zinc-blende aluminum antimonide, (110) face, 6.5 Å thick film by PBEsol+D3 → work function 4.96 eV; vs lab value: work function = 4.86 eV (single crystal, (110) face, 300 K)
TlVO3 (space group Pbcm), (010) surface, 5.5 Å film by PBEsol → mean distance to the nearest neighbour 1.851 Å, distance between the film's outermost nuclei 4.836 Å, shortest distance between two atoms 1.606 Å
HfNbCN (space group P3m1) by MACE-MPA-0 (machine-learned potential) → bulk modulus 270 GPa
AgAl3 (space group P-6m2), (11-20) face, 7.2 Å thick film by PBEsol → surface energy 1.08 J/m2